First-principles data

*CH2C(C)C(C)CH2O + *O → *CH2C(C)C(C)CHO + *OH on Ru(0001) / r2SCAN+rVV10//rev-vdW-DF2 (remark: the same calculation in rev-vdW-DF2 missed its lab check) / activation energy Ea (reference: reactants adsorbed separately): 2.01 eV
the reaction Mo(N(CH3)2)* + H* → Mo* + HN(CH3)2* on Mo(321) / RPBE//rev-vdW-DF2 (remark: the saddle is only one stage's, and another may be higher; the barrier may be too low, as DFT didn't follow the whole path; DFT didn't follow the whole path) / activation energy Ea (reference: reactants adsorbed separately): 1.55 eV